a-SiO2 in the dried state (surface concentration of free OH: 1.4/nm²) with Si sites that are strained and exposed, reaction BuSH → SBu* + H* (by S-H scission, opening one of the surface's Si-O bonds; BuSH = butanethiol), supercell area 1.45 nm², p_gas = 10 Pa; transition-state theory on rev-vdW-DF2//r2SCAN+rVV10 (remark: this method missed its lab check on sticking probabilities; one patch of a glass that a learned potential made; the slab has a lower form); E_a(from adsorbed state, 250 °C) in the Arrhenius rate law: 0.37 eV; log10 of the first-order rate constant for reaction of the adsorbed species, in s⁻¹, at 250 °C: 9.3; log10 of the reverse rate constant in s⁻¹ at 250 °C: 2.8; log10 of the site-normalized forward reaction rate in s⁻¹ at 250 °C, treating the reaction as irreversible: 4.3